[AM05] monoclinic Al1 Cu1 Pt2 [P2/m], uniaxially strained by +2% along [001], zero transverse strain: electronic DOS in a window of about ±0.2 eV centered on the Fermi energy = 0.489 states/eV per atom, Fermi-surface average of v_F = 5.067 10⁵ m/s
[HISS] hexagonal Sc1 Te1 [P63/mmc] (remark: doubtful: the k-mesh, or the interpolation on it, may be too coarse): electronic DOS in a window of about ±0.2 eV centered on the Fermi energy = 0.440 states/eV per atom
[DFT (LDA)] Cr4CoNiB4 [Pmmm]: electronic DOS in a window of about ±0.2 eV centered on the Fermi energy = 0.679 states/eV per atom
[DFT-r2SCAN] orthorhombic Au1 Co1 Fe1 V1 [Pmmm] (remark: doubtful): electronic DOS in a window of about ±0.2 eV centered on the Fermi energy = 0.586 states/eV per atom, Fermi-surface average of v_F = 3.721 10⁵ m/s, spin polarization around the Fermi energy = -14.19 %, shear modulus (VRH average) = 76.82 GPa, polycrystalline Young's modulus (Hill) = 192.4 GPa, highest spin moment of any atom = 2.868 μB